According to GGA-PBEsol, PtNiS2 [Pmmm] (+3% equibiaxial strain in (001), other strain components zero) (remark: doubtful) has a DOS within ~0.2 eV of EF of 0.205 states/eV per atom and a Fermi-surface average of vF of 2.287 10⁵ m/s.